Simulation summary

According to ωB97M(2)//PBE0-D3(BJ), the gas-phase reaction ZnCl(NHEt) → ZnHCl + HN=CHMe (remark: not checked against measurements) has an enthalpy of activation at 298 K (one step) of 174.8 kJ mol⁻¹. According to rev-vdW-DF2, the reaction Mo(N(CH3)2)4(NH2)* → Mo(N(CH3)2)4(NH)* + H* on Mo/N-terminated β-Mo2N(001) (remark: this method puts whole depositions too far uphill) has a reaction energy at infinite separation of the adsorbed species of -0.48 eV. According to DFT-HSE06, Y,Sc-codoped m-HfO2 (P21/c), 3.12% Y and 3.12% Sc per cation site, compensating V_O on 1.56% of O sites (cell and ions relaxed to zero stress, single Hf30YScO63 SQS cell) (remark: not checked against measurements) has a mean electronic dielectric constant of 4.21. At the HSE06 (partly with r2SCAN force constants) + T-matrix and Boltzmann transport level, the Zr_In defect in cubic indium sesquioxide (In site with C2 symmetry, charge state +1, free-carrier scattering neglected, defect concentration 1 × 10²⁰ cm⁻³) (remark: the same calculation in r2SCAN missed its lab check on dopants that give free carriers) shows a lattice thermal conductivity κ_L at 300 K in the mass-only approximation for defect scattering of 12.7 W/mK. According to HSE06 on r2SCAN geometries, the F-43m phase of SiGe with Pb-for-Ge substitution at 6.25% of the Ge positions (doping level 1.5×10²¹ cm⁻³) (ordered-alloy model without spin-orbit coupling, periodic arrangement of neutral dopant atoms, undoped bulk r2SCAN cell dimensions) (remark: not checked against measurements) has a number of itinerant carriers in the host bands per dopant of 0.00 and a calculated undoped host band gap of 1.091 eV. According to RPBE//rev-vdW-DF2, the reaction CH3CH2CH* → CH3CH2C* + H* on Ru(10-15) (remark: not checked against measurements) has a reaction energy at infinite separation of the adsorbed species of -0.32 eV. At the RPBE//rev-vdW-DF2 level, O2* dissociation to 2 O* on Pt(111) (remark: not checked against measurements) shows a reaction energy at infinite separation of the adsorbed species of -1.62 eV. At the ωB97M-V//PBE0-D3(BJ) level, the gas-phase reaction SbMe2Ph → SbMe2 + Ph (remark: not checked against measurements) shows a bond dissociation enthalpy at 298 K of 290.9 kJ mol⁻¹, a G(products) − G(reactants) at 298 K and 1 bar of 238 kJ mol⁻¹, a G(products) − G(reactants) at 500 K and 1 bar of 200 kJ mol⁻¹ and a G(products) − G(reactants) at 700 K and 1 bar of 164 kJ mol⁻¹. At the DFT-r2SCAN level, the F_i–B_Si pair in alpha-quartz silicon dioxide (No. 154) (charge -1, C1 symmetry, atom: the defect's F, with 1 Si as neighbours) shows an on-site IFC along the stiffest principal axis (rest of the lattice fixed) of 28.0 eV/Å², a middle eigenvalue of the on-site force-constant matrix with all other atoms held fixed of 5.92 eV/Å² and an on-site IFC (softest axis, other atoms fixed) of 4.38 eV/Å². According to r2SCAN-D4//ωB97X-D3(BJ), the polar dissociation of an isolated CrCl2 molecule to CrCl⁺ and Cl⁻ by electron impact (remark: not checked against measurements) has a thermodynamic threshold (T = 0 K) of 8.72 eV. According to DFT-r2SCAN, an In atom (bonded to 6 O; 3.91 Å from the defect) at an O vacancy (charge 0; the missing O was bonded to 1 In, 1 Ga and 1 Zn; nearest metals Ga at 1.5 Å, In at 1.9 Å, Zn at 2.5 Å, Ga at 3.4 Å and Zn at 3.5 Å) in amorphous In-Ga-Zn oxide (In:Ga:Zn = 2:1:1) (remark: such values missed their lab check, which had only other elements; a learned potential made the glass) has a C_Q(¹¹⁵In) of 229 MHz and an EFG asymmetry parameter η of 0.55. According to DFT-r2SCAN, Pd on Sn's site in rutile SnO2 (P42/mnm) (charge 0, atom: Sn with 6 O at 2.05 to 2.07 Å, 3.2 Å from the defect) has a ground-state q_Bader(Sn) of 2.57 e and a Δq_Bader(Sn) relative to the pristine bulk of -0.01 e. At the r2SCAN+SOC + Boltzmann transport with a constant mean free path level, Li2CdPb (No. 225) (DFT-r2SCAN optimised crystal structure) (remark: not checked against measurements) shows a transverse orbital magnetoresistance Δρ/ρ at Bλ = 100 T nm (averaged over three axes) of 0.47 %, a transverse orbital magnetoresistance Δρ/ρ at Bλ = 1000 T nm (averaged over three axes) of 22 %, a relative resistivity change from orbital motion in a longitudinal magnetic field, averaged over three axes at Bℓ = 100 T nm of 0.12 % and a relative resistivity change from orbital motion in a longitudinal magnetic field, averaged over three axes at Bℓ = 1000 T nm of 5.7 %. According to rev-vdW-DF2, a pair of substitutional Cl atoms on adjacent top and bottom S sites in freestanding monolayer 2H-MoS2 (remark: such values missed their lab check) has a trap level E_t − E_v (0/-) of 1.76 eV, a trap depth E_c − E_t (0/-) of -0.04 eV and a Fermi-level position of the 0/-1 charge-state transition, with the vacuum level as zero of -4.40 eV. At the r2SCAN+rVV10 level, α-PbO2-type TiO2 with 1 Hf substituted for Ti per 8 formula units (under stress-free conditions) (remark: this method missed its lab check; these methods wrongly put other TiO2 phases below rutile; the α-PbO2-type cell's phonons weren't tested) shows a relative energy (rutile = 0) of -41.4 meV per formula unit. According to LAK on r2SCAN geometries, a Zn atom (bonded to 4 O; 3.54 Å from the defect) at an O vacancy holding two H (charge 0; as two H on metals; the missing O was bonded to 1 In, 1 Ga and 1 Zn; nearest metals Ga at 2.2 Å, Zn at 2.2 Å, In at 2.3 Å, Zn at 3.3 Å and Zn at 3.5 Å) in amorphous In-Ga-Zn oxide (In:Ga:Zn = 1:3:6) (remark: such values missed their lab check; a learned potential made the glass) has a ⁶⁷Zn quadrupole coupling C_Q (eQV_zz/h) of 22.8 MHz. At the LAK on r2SCAN geometries level, a Zn atom (bonded to 4 O; 3.83 Å from the defect) at an O vacancy (charge +2; the missing O was bonded to 2 In and 1 Zn; nearest metals In at 2.3 Å, Zn at 2.3 Å, In at 2.7 Å, Zn at 2.8 Å and Zn at 2.9 Å) in amorphous ternary oxide containing indium and zinc in a mole ratio of 1 to 3 (remark: such values missed their lab check; a learned potential made the glass; the sign means little, as η is near 1) shows a ⁶⁷Zn quadrupole coupling C_Q (eQV_zz/h) of 19.1 MHz. According to rev-vdW-DF2, NiSi(111), Ni/Si-terminated: cyclo[C(CH2CH3)(SiH3)CHCHCHCH]* → cyclo[C(CH2CH3)(SiH2)CHCHCHCH]* + H* (remark: not checked against measurements) has a reaction energy at infinite separation of the adsorbed species of -0.89 eV. According to r2SCAN-D4//PBE0-D3(BJ), the gas-phase reaction WOF → WO + F (remark: spin-orbit coupling is treated only roughly; a ground state's spin is unsure) has a 298 K enthalpy of reaction of 615.6 kJ mol⁻¹. According to DFT-HSE06, Li on Ga's site next to N on O's site in beta-Ga2O3 (C2/m) (in its lowest form at each charge) (remark: not checked against measurements) has a min eig(P_ij), elastic dipole tensor, q = +3, E_F − E_VBM = 0 (positive for expansion) of 6.6 eV, an intermediate principal value of the force dipole tensor (elastic dipole, positive for dilation of the crystal) in the +3 charge state, E_F at the valence band top of 8.6 eV and a largest eigenvalue of the defect force-dipole tensor at charge +3, with the Fermi level at the valence band edge (positive when the defect expands the lattice) of 13.8 eV. At the DFT-r2SCAN level, the P_Si–O_N pair in β-trisilicon tetranitride (net charge -2, on the nitrogen lattice site with 3 N–Si bonds of 1.73 Å) shows a q_Bader(Si) for one atom 3.2 Å from the defect center of 3.08 e, a mean Bader charge on 2 N atoms at 3.2 Å from the defect centre of -2.31 e, a q_Bader(N) for one atom 3.3 Å from the defect center of -2.31 e, a q_Bader(Si) for one atom 3.3 Å from the defect center of 3.07 e, a q_Bader(N) for one atom 3.5 Å from the defect center of -2.31 e and a q_Bader(N) for one atom 4.1 Å from the defect center of -2.32 e. At the ωB97M-V//ωB97X-D3(BJ) level, gaseous ZrCpMe (name: (cyclopentadienyl)(methyl)zirconium) (remark: not checked against measurements) shows an IE_v of 5.80 eV, an adiabatic ionization energy of 5.72 eV and a vertical electron affinity (VEA) of 0.29 eV. At the B3LYP-D4/C-PCM level, Si–Si bond rupture in aqueous medium with OH⁻ as the etching species (silicon represented by the cluster SiF3–SiH3) (extra explicit waters: 3, etchant: 1 M, mechanism: associative) (remark: this method missed its lab check) shows a ΔG at 25 °C from the lower to the upper of the two points defining the ωB97M-V barrier of 88.7 kJ mol⁻¹. According to RPA@PBEsol//r2SCAN+rVV10, clean C54-TiSi2(001) with adsorbed NH3 (undissociated, 0.64 molecules/nm²) (remark: not checked against measurements; the thin slab distorts; the surface is metastable, as it has a lower form) has an adsorption energy E_ads (negative = exothermic) of -1.19 eV. At the ωB97M-V/SMD//B3LYP-D4 level, the second transition state in the aqueous cleavage of the Si-N bond of Si(NH2)2F-NHSiH3 (a cluster model of silicon nitride) by water (helped by NH4⁺) (3 further explicit waters, etchant at 1 mol/L, associative path; at this point: H transfer) shows a WBI of the Si–N bond to the leaving group of 0.78, a net atomic charge of the silicon centre from intrinsic atomic orbitals of 1.81 e and an IAO charge q(N) of the leaving atom of -1.18 e. According to LAK with a full core hole on r2SCAN geometries, an O atom (neighbours Ga at 1.84 Å (which has 4 O), Ga at 1.86 Å (4 O), In at 2.18 Å (5 O)) in non-crystalline InGaZnO4 formed by cooling at 3 kelvin per picosecond (melt-quench model no. 3, without defects, 1 eV smearing, energy calibration from the experimental ZnO peak position) (remark: such values missed their lab check; a learned potential made the glass) has a X-ray absorption onset E_onset at the O K edge (0.25 Mb criterion) of 532.60 eV, an O K-edge XAS centroid (528–548 eV) of 538.54 eV, an O K-edge XANES peak energy (peak 1 of 2) of 534.8 eV and a photon energy of O K-edge absorption peak 2 of 2 of 546.1 eV. According to transition-state theory on ωB97M-V//r2SCAN+rVV10, the reaction O-H* + RuO4 → O* and (RuO4·H)* on amorphous MoO3 with 4.1 OH per nm² (a model of molybdenum's native oxide) (1.46 nm² cell, gas at 10 Pa) (remark: r2SCAN+rVV10 missed its lab check on sticking probabilities; a lower path may exist; one patch of a glass that a learned potential made; with estimated vibrations) has a common logarithm of the forward reaction rate coefficient (per second, from the adsorbed state) at 250 °C of 0.7. At the ωB97M-V//ωB97X-D3(BJ) level, cleavage of the CrF–F bond in gas-phase CrF2 (remark: not checked against measurements) shows a 0 K bond dissociation energy of 5.13 eV. At the r2SCAN+rVV10 level, polar orthorhombic (Pca21) Hf0.5Zr0.5O2 with Mg on 3.12% of the cation sites and compensating vacancies on 1.56% of the O sites (clamped to the polar phase's (111) plane at -2% biaxial strain, in its own lowest orientation, one quasi-random Zr16Hf15MgO63 cell) shows an average Bader charge per Mg atom of 1.77 e, an average Bader charge per Hf atom of 2.72 e, an average Bader charge per Zr atom of 2.69 e and an average Bader charge per O atom of -1.36 e. At the B2GP-PLYP-D3(BJ)//ωB97X-D3(BJ) level, the gas-phase dissociation P(iPr)Cl2 → PCl2 + iPr (remark: not checked against measurements) shows a 0 K bond dissociation energy of 2.76 eV. At the r2SCAN-D4/SMD//B3LYP-D4 with no outer waters level, the aqueous conversion of [Co(C2H4NO2)(H2O)4]²⁺ (octahedral, singlet, ligand bound by 1 amine N and 1 carboxyl O) to [Co(C2H4NO2)(H2O)5]²⁺ (octahedral, quintet, ligand bound by 1 carboxyl O) (balanced by liquid water; ligand, in any protonation state: glycinate) (remark: not checked against measurements) shows a standard Gibbs energy change (ΔG°, 25 °C) of 80.8 kJ mol⁻¹. According to DFT-HSE06, the O site occupied by N in a stack of amorphous Al2O3 between two Mo(110) contacts with an extra 6.2 O per nm² (interface 1, a-Al2O3 side, 9.0 Å from the electrode's surface plane, site bonded to 3 Al, 8.9×10¹³ /cm²) (remark: one site in one model) has a charge state q(E_F = E_F,electrode) of -1 e, a defect-to-electrode electron transfer (Bader charge analysis) of -0.46, a N–Al bond length, the shortest bond of the N atom of 1.74 angstrom and a Bader charge on N of -2.39 e.